Simulation summary

underdense amorphous InGaZnO4 of density 5.53 g/cm³, Ga atom (bonded to 4 O; 2.29 Å from the defect) at an O vacancy (charge +2; the missing O was bonded to 2 In and 1 Ga; nearest metals In at 2.2 Å, Ga at 2.3 Å, In at 2.4 Å, In at 3.3 Å and Ga at 3.6 Å) by r2SCAN meta-GGA (remark: such values missed their lab check; a learned potential made the glass) => ⁷¹Ga NMR quadrupolar coupling parameter C_Q 23.9 MHz, electric field gradient asymmetry parameter 0.83